According to r²SCAN+rVV10, a Ta atom (bonded to 5 Cl, and to F of the surface) of intact adsorbed TaCl5 on Si(100)-(2×1) with two F atoms per dimer, one at each end (θ = 0.85 nm⁻²) has a distance from Ta to its nearest bonded Cl neighbour of 2.23 Å, a longest Ta–Cl bond length of 2.37 Å, a Ta(adsorbate)-F(surface) bond distance of 2.29 Å and a height relative to the topmost heavy atom of the surface before adsorption of 1.6 Å.